Calculated properties

tetragonal rutile tin(IV) oxide, indium–hydrogen complex (In_Sn–H_i), charge +1, spin 1/2, about C1 symmetry, nucleus: Sn with 6 O at 2.01 to 2.18 Å, 2.18 Å from the atom with the most spin
functional: HSE06
remark: the isotropic part lacks core polarization
smallest-magnitude ¹¹⁹Sn A-tensor principal component: 98.2 MHz
intermediate-magnitude principal component of the tin-119 hyperfine interaction: 105 MHz
largest-magnitude principal value of the ¹¹⁹Sn hyperfine tensor: 118 MHz